DFT results

When a (100) film of NaHS (about 11 Å thick (on the ordered crystal's own axes)) is calculated with DFT-PBEsol, the electron affinity is 1.99 eV.
When a sheet of HfPtS4 in P2/m (3 layers) is calculated with hybrid DFT (HSE06) (remark: doubtful: the cells may differ in a second way, such as a distortion that only some of them made, so their differences needn't come from the stated change), the electron affinity is 4.95 eV.
We ran DFT-PBE on N2OSi2 (010) in Cmc21, No. 36 (8.3 Å thick film) and found that its electron affinity is 3.51 eV.
When a 2D slab of GeSb2Te4 in R3m, No. 160 (1-layer) is calculated with hybrid DFT (HSE06) (remark: doubtful), the electron affinity is 4.10 eV.
We ran DFT-PBE on the (11-20) surface of CsKPtCl3Br3 in R3m (15.0 Å film) and found that its electron affinity is 4.96 eV.
We ran DFT (r2SCAN) on the (110) surface plane of tiemannite (HgSe) (13.0 Å thick film) and found that its electron affinity is 4.98 eV.
We ran DFT (r2SCAN) on wurtzite CdS (10-10) (14.5 Å thick film) and found that its electron affinity is 4.47 eV. In the lab, CdS (P63mc) shows an electron affinity of 4.5 eV (n-type).
When BiP (11-20) in R3m, No. 160 (12.2 Å thick film) is calculated with hybrid DFT (HSE06), the electron affinity is 4.32 eV.